When HfMo3N4 in Cmmm is calculated with r2SCAN, the calculated Eg is 0.00 eV.
When V2InC in P63/mmc is calculated with rSCAN, the calculated Eg is 0.00 eV.
When YLuSi2O7 in C2 (at 1.5 GPa) is calculated with HSE06, the calculated Eg is 6.64 eV.
When NbWS2Se2 in P3m1 (-2.4% biaxial strain in the (0001) plane) is calculated with r2SCAN, the calculated Eg is 0.00 eV.
When Al3NPAs in P3m1 ((0001) in-plane biaxial strain of -2.4%, no out-of-plane cell relaxation) is calculated with LDA, the calculated Eg is 0.00 eV.
We ran PBE+U on La4CuAlO8 in C2/m (+2.4% biaxial strain in the (010) plane) and found that its calculated Eg is 1.34 eV.
When InAl2P3 in P3m1 is calculated with HSE06, the calculated Eg is 2.01 eV.
We ran HSE06@PBE on ZrGeO4 in P2/c (on the lattice of ZrSiO4) and found that its calculated Eg is 5.56 eV.